Q: What does SevenNet-0 (machine-learned potential) give for monoclinic YLuBiSbO8 (C2)?
A: The mean atomic volume is 13.0 Å3/atom.

Task: estimate the HSE06 result for rhombohedral Cd2HgO3 (R-3m).
Answer: mean atomic volume 15.2 Å3/atom